First-principles data

PBEsol (partly with r2SCAN force constants) + T-matrix and Boltzmann transport predicts that C on Al's site in alpha-Al2O3 (R-3c) (charge -1, no free-carrier scattering, 1e20 defects/cm³) (remark: the same calculation in r2SCAN missed its lab check on dopants that give free carriers; the defect's scattering is probably a little low) has a mean phonon-defect scattering rate at 2 THz (force-constant perturbation only) of 0.98 ns⁻¹, a mean phonon-defect scattering rate at 3 THz (force-constant perturbation only) of 5.9 ns⁻¹, a mean phonon-defect scattering rate at 4 THz (force-constant perturbation only) of 30 ns⁻¹, a mean phonon-defect scattering rate at 6 THz (force-constant perturbation only) of 210 ns⁻¹, a mean phonon-defect scattering rate at 8 THz (force-constant perturbation only) of 160 ns⁻¹ and a mean phonon-defect scattering rate at 12 THz (force-constant perturbation only) of 190 ns⁻¹.

LDA on PBEsol geometries predicts that randomly distributed substitutional Si on Al sites in Ir-Al compound IrAl (Pm-3m) (6.1 defects per 100 lattice sites, i.e. 12% of the Al sublattice) (remark: a cell changed shape, which a film might not allow) has a density of states at the Fermi level of 0.28 states/(eV atom).

DFT-r2SCAN predicts that a Ni dopant on a Hf site in hafnium boride HfB₂ (P6/mmm) (chemical potentials bounded by the elemental phases or spontaneous vacancy formation, competing compounds not considered) (remark: not checked against measurements; may not be converged with the cell's size) has a dissolution energy of Ni from bulk Ni (Hf-rich) of 4.40 eV and a dissolution energy of Ni from bulk Ni (B-rich) of 1.19 eV.

r2SCAN+rVV10 predicts that Y-doped, O-deficient tetragonal HfO₂ (P42/nmc) with Y on 6.25% of cation sites and compensating vacancies on 1.56% of O sites (in-plane lattice fixed to the polar phase's (001) plane at -1% biaxial strain, most stable orientation of this phase, one Hf₃₀Y₂O₆₃ special quasirandom structure) (remark: this method missed its lab check) has a film energy relative to the polar orthorhombic phase (Pca2_1) film of 43.1 meV per formula unit.

HSE06-D3(BJ)//r2SCAN+rVV10 gives the etch step (*Si)2(*SiF)SiF + NF3(g) → (*Si)(*SiF)SiF2 + *Si(NF2) (NF3 breaking the Si-Si back bond) on F-terminated Si(100)-(2×1) (one F per dimer atom) (periodic slab with a lateral area of 1.18 nm²) (remark: its k-points omit Γ, so the gap may be too wide; other bonds change too) a calculated HOMO–LUMO gap of the thin slab with the reaction products adsorbed, including surface states of 2.02 eV.

binary-encounter-Bethe (BEB) theory on G0W0 levels//ωB97X-D3(BJ) gives gaseous IrCl3(OH) (name: trichloro(hydroxo)iridium) (remark: not checked against measurements) a total cross section for ionization by electron impact at 100 eV of 17.3 Å², a total cross section for ionization by electron impact at 200 eV of 13.8 Å², a total cross section for ionization by electron impact at 500 eV of 8.11 Å² and a total cross section for ionization by electron impact at 1000 eV of 4.92 Å².

DFT-r2SCAN predicts that Mn diffusion along the coincidence-site-lattice interface between Rh(111) and Al-terminated α-Al₂O₃(0001) (3:1 heterointerface supercell, azimuthal angle 30°, misfit strain of -2.2% and -2.2% accommodated in Al₂O₃) (remark: this method missed its lab check; an idealized interface; the cell's two interfaces act on each other across the thin layer) has a Q along [-101] (formation + migration) of 2.64 eV, a Q along [1-21] (formation + migration) of 2.64 eV, a change in diffusion activation energy from bulk to boundary (direction of lowest activation energy) of -0.97 eV and a Q_gb,min − Q_bulk + E_seg of -1.22 eV.

DFT-r2SCAN predicts that an Y dopant on a Zr site neighboring H at an interstitial site in zircon (ZrSiO₄) (energetically preferred configuration in each charge state) (remark: the pair may not be bound; not checked against measurements) has an ε(2-/0) − E_v of 4.19 eV, a pressure coefficient of the (0/-2) transition level relative to the valence band maximum of 6 meV/GPa and a pressure coefficient of the (0/-2) transition level relative to the conduction band, as depth below the CBM of 22 meV/GPa.

r2SCAN+rVV10 on r2SCAN geometries gives the recoil ejection of HfF from the surface of amorphous HfO₂ (6.7 OH per nm²) after substitution of F for OH at 6.7 per nm² (Hf at z_top − 3.49 Å (z_top = highest atom), HfF kicked as one unit along the outward normal with its shared ligands, bonded to the surface via 4 Hf-O, 2 Hf-F and 1 F-Hf, A = 1.19 nm², T = 0 K) (remark: not checked against measurements; a learned potential made the glass) an energy required to fully detach neutral HfF without re-optimisation of either fragment of 22.13 eV.

DFT-r2SCAN predicts that an Y atom inserted into amorphous Ru₈₀P₂₀ (geometry-optimized from the largest cavities, site average) (remark: a learned potential made the glass) has an electrons lost by Y at its resting site (Bader analysis) of 1.64 e, an Y Bader volume at the local minimum of 12.9 Å3, an Y magnetic moment at the energy minimum of 0 Bohr magnetons and a first-neighbour distance of the Y atom at its local energy minimum of 2.73 Å.

DFT-HSE06 predicts that O_i near the m-HfO₂(001)/a-SiO₂ interface (in m-HfO₂, 0.1 Å from interface 1, coordinated to 1 O for q = +2 and 2 Si for q = -2) (remark: one site in one model; its depth differs with its charge; this method missed its lab check) has a Fermi contact coupling of 17O at the atom carrying the most spin, charge state +1 of -49.3 MHz.

DFT-r2SCAN gives an O atom (neighbours Zn at 2.03 Å (which has 3 O), In at 2.15 Å (5 O), Zn at 2.16 Å (4 O), In at 2.26 Å (5 O); 2.55 Å from the defect) at an O vacancy holding one H (charge -1; as H on metal; the missing O was bonded to 1 In and 3 Zn; nearest metals Zn at 1.7 Å, Zn at 1.9 Å, In at 2.0 Å, Zn at 2.1 Å and Zn at 3.3 Å) in amorphous In-Ga-Zn-O (In:Ga:Zn = 3:1:2) (remark: such values missed their lab check; a learned potential made the glass; it may ionize in a larger cell; metals trap two of the electrons, and in HSE06 such forms are almost never as stable as charge +1) a C_Q (e²qQ/h) of ¹⁷O of 4.75 MHz and an electric field gradient asymmetry parameter of 0.26.

harmonic transition-state theory on optB88-vdW//rev-vdW-DF2 predicts that the surface step H₂* → 2 H* over Al-terminated Al₃Ta(110) carrying 10.0 C per nm² (simulation cell of 1.4 nm² in the surface plane) (remark: the same calculation in rev-vdW-DF2 missed its lab check on clean surfaces' barriers; the surface itself rearranges; counts from the reactant's rearranged layer; may include a further rebuilding of the surface; a lower path may have been missed) has a log10 of the reactive sticking probability at 300 °C, assuming no blocking by the layer of -4.9.

r2SCAN+rVV10 predicts that the etch step (*Si)2SiCl2 + Cl2(g) → (*Si)SiCl3 + *SiCl (Cl2 breaking the Si-Si back bond; once the site has reacted with 1 Cl2) on Cl-covered Si₀.₅Ge₀.₅(100) surface (2×1, 1 Cl on each dimer atom) (silicon atom with starting bonds of 2.04 and 2.06 Å to chlorine and 2.33 and 2.33 Å to silicon, losing the 2.33 Å bond, 1.22 nm² simulation cell) (remark: includes the strain of a crowded layer; one random arrangement of the alloy) has a vibrational zero-point correction to ΔE‡ with respect to the pre-reaction adsorption complex of -0.01 eV, a zero-point energy difference, transition state minus isolated reactants of 0.00 eV, a ZPE correction to E_ads (before reaction) of 0.01 eV and a ZPE correction to ΔE_rxn (product relative to separated reactants) of 0.04 eV.

r2SCAN+rVV10//rev-vdW-DF2 gives the reaction Ru(C2H5)Cp(CO)2* → Ru(C2H5)Cp(CO)* + CO* on Ru(0001) precovered with 5.0 O per nm² (simulation cell of 1.59 nm² in the surface plane) (remark: the same calculation in rev-vdW-DF2 missed its lab check on clean surfaces' barriers) an activation energy from the adsorbed reactant of 0.07 eV, an E_TS relative to the gas-phase reactant of -2.60 eV and a change in transition-state energy from the clean surface, with both energies relative to the gas of 0.57 eV.

HSE06 on r2SCAN geometries gives an O atom (bonded to 1 In and 3 Ga; 3.08 Å from the defect) at an O vacancy (charge 0; the missing O was bonded to 2 In and 1 Ga; nearest metals Ga at 1.5 Å, In at 1.8 Å, In at 2.3 Å, Ga at 3.4 Å and Ga at 3.4 Å) in amorphous indium gallium oxide with an atomic In:Ga ratio of 1:2 (remark: such values missed their lab check; a learned potential made the glass) a C_Q (e²qQ/h) of ¹⁷O of 3.32 MHz.

rev-vdW-DF2 predicts that two MoSSe layers in AbA AbA stacking, the top one Se-Mo-S and the bottom one S-Mo-Se from below (1 GPa pressure applied perpendicular to the layers, first letter is the lowest site, anion sites in capitals) (remark: not checked against measurements; sensitive to the choice of valence shells) has an enthalpy relative to AbA BcB stacking of 100.29 meV per unit cell and a vertical separation between the closest atomic planes of neighboring layers of 3.659 Å.

PBEsol + non-self-consistent spin-orbit coupling on rescaled r2SCAN geometries gives an unsupported (100) film with a thickness of 0.88 nm, made of tantalum nitride TaN (Fm-3m) (4-atomic-layer film with current flowing along [001] at 300 K) (remark: not checked against measurements) a ballistic conductance per width G/W at -0.2 eV relative to the Fermi level of 13.7 G₀/nm, a ballistic conductance per width G/W at -0.1 eV relative to the Fermi level of 13.7 G₀/nm, a ballistic conductance per width G/W at +0.1 eV relative to the Fermi level of 14.4 G₀/nm and a ballistic conductance per width G/W at +0.2 eV relative to the Fermi level of 14.5 G₀/nm.

G0W0@ωB97X-D3(BJ)//ωB97X-D3(BJ) predicts that gaseous RhCl(PF3) (name: chloro(trifluorophosphine)rhodium) (remark: not checked against measurements; a ground state's spin is unsure) has a binding energy of the occupied level numbered 13 from the HOMO, degenerate sets counted once of 16.7 eV, a binding energy of the occupied level numbered 14 from the HOMO, degenerate sets counted once of 17.2 eV, a binding energy of the occupied level numbered 15 from the HOMO, degenerate sets counted once of 18.3 eV, a binding energy of the occupied level numbered 16 from the HOMO, degenerate sets counted once of 19.5 eV, a binding energy of the occupied level numbered 17 from the HOMO, degenerate sets counted once of 20.3 eV and a binding energy of the occupied level numbered 18 from the HOMO, degenerate sets counted once of 23.3 eV.

r2SCAN+rVV10 gives a surface Ta atom (bonded to 10 Ta, and to 2 C and 2 O of the adsorbate; level with the adsorbate-free surface's top heavy atom) beside reacted W(CO)6 (split into C5O5W (on Ta) and CO (on Ta)) on Ta(110) (clean surface) (θ = 0.81 nm⁻²) (remark: other products may be lower) a minimum Ta–Ta bond length of 2.81 Å, an upper end of the Ta–Ta bond-length range of 3.32 Å, a d_min(Ta_surf–C_ads) of 2.21 Å, a longest Ta–C bond length to the adsorbate of 2.22 Å, a d_min(Ta_surf–O_ads) of 2.29 Å and a longest Ta–O bond length to the adsorbate of 2.32 Å.

DFT-PBEsol gives the band of the C-H stretch of CH2 bonded to C and two Rh (the lower in wavenumber of 2 such; one mode per cell) at the reacting site before the step Et* + H* → C2H6 (earlier: C2H6 dissociates at a bond to H) on Rh(111) (clean) (lateral cell size 1.0 nm²) (remark: not checked against measurements) an infrared band strength per cell for out-of-plane polarisation of 2.9 km/mol.

DFT-r2SCAN gives a Hf dopant on a Si site neighboring a S dopant on an O site in low quartz (SiO₂) (net charge 0 e) (remark: such values missed their lab check) a mean initial-state O 1s binding energy shift of 2 atoms at 2.4 Å from the defect centre, relative to the pristine crystal of -0.34 eV, an initial-state O 1s core-level binding energy shift relative to the pristine crystal for an atom 2.7 Å from the defect center of -0.28 eV, an initial-state Si 2p core-level binding energy shift relative to the pristine crystal for an atom 2.7 Å from the defect center of -0.14 eV, an initial-state O 1s core-level binding energy shift relative to the pristine crystal for an atom 3.2 Å from the defect center of 0.00 eV, an initial-state O 1s core-level binding energy shift relative to the pristine crystal for an atom 3.3 Å from the defect center of -0.03 eV and an initial-state Si 2p core-level binding energy shift relative to the pristine crystal for an atom 3.3 Å from the defect center of -0.24 eV.

r2SCAN with HSE06 band edges gives a Rh dopant on a Ge site in α-quartz GeO₂ (remark: less sure for a partly filled d or f shell; the host's gap may be too narrow) an ε(+/2+) − E_v of 0.98 eV, an E_c − ε(+/2+) of 4.51 eV, an ε(0/+) − E_v of 2.51 eV, an E_c − ε(0/+) of 2.98 eV, an ε(-/0) − E_v of 3.85 eV and an E_c − ε(-/0) of 1.63 eV.

ωB97X-D3(BJ) gives the gas-phase protolysis MnCp2 + CH3OH → Mn(CH3O)Cp + CpH (remark: a ground state's spin is unsure) a r(Mn–C) of the reacting bond in the first reactant of 2.39 Å, a Mayer's bond order for the reacting manganese-carbon bond in the first-listed reactant of 1.41 and a Mn Hirshfeld charge (first reactant) of 0.37 e.

r2SCAN ΔSCF gives an O atom (bonded to 1 Al at 1.76 Å and 2 Mo at 2.06 to 2.10 Å; 3.6 Å from the defect's centre; 1.9 Å into the amorphous Al2O3 from the electrode's outer plane) at interstitial C (in the electrode's outer plane) in a stack of amorphous Al2O3 between Mo(110) electrodes with 6.2 more O per nm² (remark: atoms' shifts narrowly missed their lab check; one small model of the interface; the stack has a lower, rebuilt form; includes a wider rearrangement of the stack; the oxide's binding energies are probably too high) an O 1s CEBE (zero at E_F, scale calibrated to one measured line) of 530.23 eV.

DFT-HSE06 predicts that a Rh dopant on a Ti site in rutile (TiO₂) (charge 0, spin 1/2, about C2h symmetry, nucleus: O with 3 Ti at 1.94 to 1.98 Å, 4.08 Å from the atom with the most spin, mean of 4 alike, the higher in isotropic coupling's size of 2 such) has a ¹⁷O HFC principal value A_ii (lowest in magnitude) of 0.04 MHz, a ¹⁷O A-tensor eigenvalue of intermediate magnitude of 0.08 MHz, a ¹⁷O A-tensor eigenvalue of largest magnitude of -2.19 MHz and a core-polarization contribution to the ¹⁷O isotropic hyperfine coupling constant of 0.52 MHz.

r2SCAN+rVV10 gives polar orthorhombic HfO₂ (space group 29) with cation-site Nd at 6.25% and compensating O vacancies on 1.56% of the O sublattice (in-plane lattice fixed to the polar phase's (111) plane at +2% biaxial strain, most stable orientation of this phase, one Hf₃₀Nd₂O₆₃ special quasirandom structure) (remark: not checked against measurements; 4f levels left out) a calculated bandgap energy (counting any defect levels) of 3.94 eV.

LAK + defect scattering theory predicts that Cl at a vacancy of Al near Al on Cu's site in Cu-Al compound CuAl (C2/m) (replacing one 2a Cu atom, cell with β = 125°) (remark: not checked against measurements) has a direction-averaged residual resistivity per atomic percent in the dilute limit of 17.7 μΩ cm per at.%.

DFT-r2SCAN predicts that an O atom (bonded to 4 In; 3.77 Å from the defect) at an O vacancy (charge 0; the missing O was bonded to 3 In and 1 Ga; nearest metals In at 2.0 Å, In at 2.1 Å, In at 2.1 Å, Ga at 2.3 Å and Ga at 4.0 Å) in amorphous indium gallium oxide with an atomic In:Ga ratio of 2:1 (remark: not checked against measurements; a learned potential made the glass; it may ionize in a larger cell; with the core hole its sign may differ) has an initial-state ΔBE(O 1s) vs. the O mean in the defect-free film of -0.16 eV and an initial-state O 1s core-level binding energy shift relative to the same atom in the defect-free structure of -0.05 eV.

DFT-r2SCAN predicts that Ti-doped Zn₂SnO₄ (P₄₁₂₂) with 3.12% of the Zn sites substituted (7.7×10²⁰ cm⁻³) (periodically repeated neutral dopants, site with 6 O neighbors, r2SCAN lattice constants of the pristine host, no SOC) (remark: the same calculation in HSE06 missed its lab check) has a Fermi level with the valence band maximum set to zero of 2.981 eV, an optical band gap widening of 0.970 eV, a conduction-electron optical mass m_opt of 0.418 m0 and an unscreened plasma frequency of 1.60 eV.

LAK ΔSCF on r2SCAN geometries predicts that an In atom (neighbours O at 2.05, 2.08, 2.15, 2.43 and 2.45 Å; H at 1.90 Å; nearest metal In at 3.13 Å; 1.9 Å from the defect) at an O vacancy holding one H (charge +1; as H on metal; the missing O was bonded to 4 In; nearest metals In at 2.0 Å, In at 2.3 Å, In at 2.5 Å, In at 2.9 Å and Zn at 3.4 Å) in amorphous indium zinc oxide with an atomic In:Zn ratio of 5:1 (remark: not checked against measurements; a learned potential made the glass; without the cell's charged background, about 0.2 eV higher per unit of positive charge) has a ΔE_B(In 3d) with respect to the pristine-film In average of -0.12 eV.

r2SCAN+rVV10 gives diffusion of the interstitial H in bulk tetragonal MoSi2 (remark: the same calculation in r2SCAN missed its lab check) a migration energy (E_m) of 0.37 eV.